Calculated properties

compound	symmetry	system	functional	strain energy Es [meV per atom]	⟨σ∥⟩ (tension positive) [GPa]
monoclinic WO3	P21/c	+1.5% biaxial strain in the (010) plane	SevenNet-l3i5 (machine-learned potential)	4.989	4.043
anatase (O2Ti)	-	(001) biaxial strain, ε∥ = -3%, ε⊥ = 0	PET-OMat-S (machine-learned potential)	34.59	-17.03